1. Sr2YRuO6 in Fm-3m: r2SCAN volume per atom 13.9 Å³ per atom
2. Sr2YBiCu2O7 in Ima2: r²SCAN+U volume per atom 13.8 Å³ per atom